First-principles data

Ba$_2$O$_6$PoSr (space group R$\bar{3}$, no. 148) | r²SCAN | Ba 5p orbital occupancy per atom: 5.9 | DOS-weighted average of E − E$_{VBM}$ over occupied Ba 5p states: -10.57 eV | Po 6p orbital occupancy per atom: 1.3 | DOS-weighted average of E − E$_{VBM}$ over occupied Po 6p states: -3.93 eV | O 2p orbital occupancy per atom: 5.2 | DOS-weighted average of E − E$_{VBM}$ over occupied O 2p states: -1.30 eV
LiTiCoSi (space group F-43m) | r²SCAN | Ti 3d orbital occupancy per atom: 3.1 | DOS-weighted average of E − E$_{VBM}$ over occupied Ti 3d states: -1.58 eV | Co 3d orbital occupancy per atom: 8.0 | DOS-weighted average of E − E$_{VBM}$ over occupied Co 3d states: -1.55 eV | Si 3p orbital occupancy per atom: 3.5 | DOS-weighted average of E − E$_{VBM}$ over occupied Si 3p states: -3.10 eV
La2Zn2Ga (space group C2/m) | r²SCAN | bulk modulus B: 52 GPa
MnRh$_2$S$_4$ (space group Fd$\bar{3}$m, no. 227) | r2SCAN shifted to the HSE06 gap | α$_{dir}$(589 nm): 12 per μm | η$_{max}$ of an ideal 0.5 μm thick solar cell (direct transitions only): 23.5 %
Hf$_6$InZn$_5$ (space group Immm, no. 71) | r²SCAN | absorption cross section per unit volume of a small sphere in water from 400 to 700 nm: 15 μm²/μm³ | absorption cross section per unit volume of a small sphere in water from 700 to 1350 nm: 5.0 μm²/μm³
CuF2 (space group C2/m) | r2SCAN+U | Cu 3d orbital occupancy per atom: 9.1 | DOS-weighted average of E − E$_{VBM}$ over occupied Cu 3d states: -2.71 eV | F 2p orbital occupancy per atom: 5.7 | DOS-weighted average of E − E$_{VBM}$ over occupied F 2p states: -3.03 eV
Au$_2$PdSr$_5$ (space group I4/mcm, no. 140) | r²SCAN | Pd 4d orbital occupancy per atom: 9.7 | barycentre of the filled part of the Pd 4d band referenced to the Fermi energy: -2.36 eV | Au 5d orbital occupancy per atom: 9.9 | barycentre of the filled part of the Au 5d band referenced to the Fermi energy: -4.86 eV
C$_8$H$_9$NO$_3$ (space group P$\bar{1}$, no. 2) | r2SCAN+rVV10 | VB1–VB2 splitting: 0.01 eV
PtSc$_3$ (space group Pnma, no. 62) | r²SCAN | mean Bader charge on platinum atoms: -3.30 e
MgIrPdIn (space group F-43m) | r²SCAN | theoretical band gap with SOC: 0.00 eV
AcO$_8$P$_2$Tl (space group R$\bar{3}$, no. 148) | r2SCAN + SOC | SOC-induced valence-band spin splitting: 0.00 meV | coefficient α of the SOC-induced valence-band spin splitting: 0.00 eV Å | conduction-band spin splitting: 0.00 meV | conduction-band spin-splitting constant α: 0.00 eV Å
F$_6$KTl$_3$ (space group P2$_1$/c, no. 14) | r²SCAN | F 2p orbital occupancy per atom: 5.6 | DOS-weighted average of E − E$_{VBM}$ over occupied F 2p states: -2.31 eV